Compound  System  Method  Remark  Result
a-Al2O3 with a surface OH coverage of 7.2 per nm²  reaction triazole* → triazole at a full inhibitor layer of 1,2,4-triazole (bound by triazole + OH* → C2H2N3* + H2O; 2.7 per nm²), 1.11 nm² periodic slab model  transition-state theory on r²SCAN+rVV10  this method missed its lab check on layers' densities and losses; one patch of a glass that a learned potential made; the saddle may be that of another motion; the slab has a lower form  base-10 logarithm of the per-site net rate in s⁻¹ at 150 °C, assuming no competing reactions -2.4; base-10 logarithm of the per-site net rate in s⁻¹ at 250 °C, assuming no competing reactions 1.5; base-10 logarithm of the per-site net rate in s⁻¹ at 350 °C, assuming no competing reactions 4.1; base-10 logarithm of the per-site net rate in s⁻¹ at 450 °C, assuming no competing reactions 6.0
methylated amorphous SiO2 with 2.8 Si-CH3/nm² and 1.4 OH/nm² (model of SiOCH)  reaction Hthd → thd* + H* (by O-H scission, opening one of the surface's Si-O bonds; Hthd = 2,2,6,6-tetramethyl-3,5-heptanedione (enol)), in-plane cell area 1.45 nm², pressure of the gas 10 Pa  transition-state theory on HSE06-D3(BJ)//r²SCAN+rVV10  r2SCAN+rVV10 missed its lab check on sticking probabilities; one patch of a glass that a learned potential made; the product can fall back, so it assumes a further step that takes 1 s; the slab may have a lower form; with estimated vibrations  base-10 logarithm of the per-site net rate in s⁻¹ at 150 °C, assuming no competing reactions -15.9; base-10 logarithm of the per-site net rate in s⁻¹ at 250 °C, assuming no competing reactions -15.9; base-10 logarithm of the per-site net rate in s⁻¹ at 350 °C, assuming no competing reactions -16.0; base-10 logarithm of the per-site net rate in s⁻¹ at 450 °C, assuming no competing reactions -16.0
bare W(110)  reaction Hf(OtBu)4 → C16H35HfO4* + H* (by C-H scission; Hf(OtBu)4 = tetrakis(tert-butoxo)hafnium) at a full inhibitor layer of ethanol (bound by EtOH → C2H5O* + ½ H2; 6.7 per nm²), less one molecule per cell,, 1.48 nm² cell, gas at 10 Pa  transition-state theory on rev-vdW-DF2//r²SCAN+rVV10  not checked against measurements; an unconfirmed saddle; assumes that the H is carried off; the inhibitors move aside, over an unknown barrier; the reference layer relaxed to a lower form; with estimated vibrations  base-10 logarithm of the per-site net rate in s⁻¹ at 150 °C, assuming no competing reactions -22.8; base-10 logarithm of the per-site net rate in s⁻¹ at 250 °C, assuming no competing reactions -19.9; base-10 logarithm of the per-site net rate in s⁻¹ at 350 °C, assuming no competing reactions -17.8
clean Ru(0001) surface  reaction HfI4 → HfI3* + I* at a full inhibitor layer of acetylacetone (enol) (bound by Hacac → C5H7O2* + ½ H2; 2.5 per nm²), in-plane cell area 1.57 nm², pressure of the gas 10 Pa  transition-state theory on optB88-vdW//r²SCAN+rVV10  not checked against measurements; from a constrained structure, not a true saddle; other bonds change too; the inhibitors move aside, over an unknown barrier; the product can fall back, so it assumes a further step that takes 1 s; with estimated vibrations  base-10 logarithm of the per-site net rate in s⁻¹ at 150 °C, assuming no competing reactions 4.0; base-10 logarithm of the per-site net rate in s⁻¹ at 250 °C, assuming no competing reactions 3.9; base-10 logarithm of the per-site net rate in s⁻¹ at 350 °C, assuming no competing reactions 2.8
amorphous Si3N4 with 4.3 NH2 and 4.3 NH per nm²  reaction N-H* + SiH3Cl → N-SiH2Cl* + H2, 1.16 nm² cell, gas at 10 Pa  transition-state theory on rev-vdW-DF2//r²SCAN+rVV10  this method missed its lab check on sticking probabilities; its edge-sharing tetrahedra may be unusually reactive; one patch of a glass that a learned potential made; other bonds change too; the slab has a lower form; with estimated vibrations  base-10 logarithm of the per-site net rate in s⁻¹ at 150 °C, assuming no competing reactions -8.5; base-10 logarithm of the per-site net rate in s⁻¹ at 250 °C, assuming no competing reactions -6.9; base-10 logarithm of the per-site net rate in s⁻¹ at 350 °C, assuming no competing reactions -5.7; base-10 logarithm of the per-site net rate in s⁻¹ at 450 °C, assuming no competing reactions -4.9
a-HfO2 with a surface OH coverage of 6.7 per nm²  reaction BuNH2 → C4H10N* + H* (by N-H scission; BuNH2 = butylamine), in-plane cell area 1.19 nm², pressure of the gas 10 Pa  transition-state theory on rev-vdW-DF2//r²SCAN+rVV10  this method missed its lab check on sticking probabilities; a lower path may exist; one patch of a glass that a learned potential made; the product can fall back, so it assumes a further step that takes 1 s; with estimated vibrations  base-10 logarithm of the per-site net rate in s⁻¹ at 150 °C, assuming no competing reactions -12.1; base-10 logarithm of the per-site net rate in s⁻¹ at 250 °C, assuming no competing reactions -12.1; base-10 logarithm of the per-site net rate in s⁻¹ at 350 °C, assuming no competing reactions -12.5; base-10 logarithm of the per-site net rate in s⁻¹ at 450 °C, assuming no competing reactions -12.7
bare Mo(110)  reaction [CH3S]* + MoO2Cl2 → Cl* + [CH3S]MoO2Cl at a full inhibitor layer of methanethiol (bound by MeSH → CH3S* + ½ H2; 7.8 per nm²), less one molecule per cell,, 1.54 nm² cell, gas at 10 Pa  transition-state theory on r²SCAN+rVV10  not checked against measurements; no saddle was found; the products lie above the transition state; with estimated vibrations  base-10 logarithm of the per-site net rate in s⁻¹ at 250 °C, assuming no competing reactions -11.2; base-10 logarithm of the per-site net rate in s⁻¹ at 400 °C, assuming no competing reactions -4.4; base-10 logarithm of the per-site net rate in s⁻¹ at 550 °C, assuming no competing reactions -0.2
clean Cu(111) surface  reaction [C2H5O]* + MoO2Cl2 → Cl* + [C2H5O]MoO2Cl at a full inhibitor layer of ethanol (bound by EtOH → C2H5O* + ½ H2; 4.7 per nm²), in-plane cell area 1.48 nm², pressure of the gas 10 Pa  transition-state theory on r²SCAN+rVV10  not checked against measurements; a higher saddle may lie on the way; with estimated vibrations  base-10 logarithm of the per-site net rate in s⁻¹ at 250 °C, assuming no competing reactions 4.2; base-10 logarithm of the per-site net rate in s⁻¹ at 400 °C, assuming no competing reactions 4.2; base-10 logarithm of the per-site net rate in s⁻¹ at 550 °C, assuming no competing reactions 4.1